PtLi2In in P4/mmm, on the lattice of PtAu2In by r²SCAN => ab-plane electron-phonon resistivity at room temperature 13.64 micro-ohm cm, phonon-limited electrical resistivity ρ$_{c}$ at room temperature 23.64 micro-ohm cm, EPC constant λ 0.589, electronic mean free path at room temperature 7.447 nm